Simulation summary

* Sc$_{2}$Ru$_{3}$Si in P6$_{3}$/mmc: r²SCAN interband ε2 (3 eV) 16, interband ε2 (5 eV) 7.7
* zirconium thallium carbide MAX phase: r²SCAN interband ε2 (0.5 eV) 20, interband ε2 (0.75 eV) 21, interband ε2 (1 eV) 32, interband ε2 (1.25 eV) 25, interband ε2 (1.5 eV) 19, interband ε2 (2 eV) 20